First-principles data

crystal, symmetry, functional, result, expt.
KCr3O8, P-3m1, DFT (r2SCAN), heat of formation -2.0 eV per atom, -
Rb-Cd-Bi compound RbCd2Bi2, P-3m1, DFT (LDA), mean atomic volume 33 Å3/atom, -
Ti2TaNb2Ru5, R-3m, DFT-PBE, crystallographic density D_x 10.39 g/cm^3; energy relative to competing phases 8 meV atom⁻¹; cohesive energy (E_coh) 7.08 eV per atom; DOS(E_F) 1.32 per eV per atom, -
Hg2Cd5S6Cl2, Imm2, r2SCAN+rVV10, heat of formation -0.7 eV per atom, -
CoFe(OH)4, C2/m, r2SCAN+rVV10, mean atomic volume 8 Å3/atom, -
Ti-Nb compound TiNb, Cmmm, DFT (r2SCAN), net magnetization 0.6 μ_B/atom, -
sodium lithium telluride NaLiTe, F-43m, DFT (r2SCAN), crystallographic density D_x 3.59 g/cm^3; energy relative to competing phases 118 meV atom⁻¹; cohesive energy (E_coh) 2.70 eV per atom, -
strontium zinc oxide SrZnO2, Pnma, DFT-PBE, net magnetization 0.0 μ_B/atom, -
RbAlSiS4, I-4, G₀W₀@r2SCAN, G0W0-corrected r2SCAN minimum direct band gap 5.88 eV; difference between the direct and fundamental band gaps (G0W0 from r2SCAN) 0.00 eV, -
Mg-Ni-Cd compound Mg4NiCd, F-43m, "the learned potential PET-OMATPES, at its own relaxed structure and not DFT's", mean atomic volume of the MLFF-optimized structure 19.31 Å3/atom; MLFF-predicted E_form after MLFF relaxation -0.075 eV per atom; MLIP energy above competing phases (MLIP-relaxed structures) 31 meV atom⁻¹, -
aluminum vanadium fluoride AlVF6, R-3, r2SCAN+U, mean atomic volume 12 Å3/atom, -
Li2FeSiO4, I-42m, r2SCAN+U, heat of formation -2.5 eV per atom, -
Ba2YCrO6, Fm-3m, r2SCAN+U, mean atomic volume 14 Å3/atom, -
L12-ordered Mn3Ir, -, DFT-PBE, mean atomic volume 13 Å3/atom, -
RbAuBr3Cl, C2, r2SCAN+rVV10, mean atomic volume 31 Å3/atom, -
ZnV2O6, I4/mmm, DFT (r2SCAN), crystallographic density D_x 1.80 g/cm^3; cohesive energy (E_coh) 5.40 eV per atom, "ZnV2O6 (C2): density = 4.38 g/cm³ (single crystal, X-ray density)"
Ra2BaTeO6, Fm-3m, DFT (r2SCAN), net magnetization 0.0 μ_B/atom, -
ordered W0.5Mo0.5Te2, Pmn21, r2SCAN+rVV10, crystallographic density D_x 8.35 g/cm^3; energy relative to competing phases 7 meV atom⁻¹; cohesive energy (E_coh) 4.27 eV per atom; DOS(E_F) 0.17 per eV per atom, -
lithium iron oxide Li3FeO4, P2/c, r2SCAN+U, net magnetization 0.0 μ_B/atom, -
silver iron oxide Ag2FeO2, P-3m1, DFT (r2SCAN), mean atomic volume 13 Å3/atom, -
palladium rhenium chloride PdReCl6, R-3, r2SCAN+rVV10, heat of formation -0.8 eV per atom, -
Mn2CrTe3, P63/mcm, a test of r2SCAN+rVV10's magnetic order (no splitting calculated), average altermagnetic splitting ⟨ΔE⟩ from HSE06 0.000 eV, -
sodium calcium iron hydride NaCaFeH6, F-43m, DFT (r2SCAN), crystallographic density D_x 2.39 g/cm^3; energy relative to competing phases 45 meV atom⁻¹; cohesive energy (E_coh) 2.77 eV per atom, -
LiOH·H2O, Pm, hybrid DFT (HSE06), calculated smallest direct gap 6.84 eV, -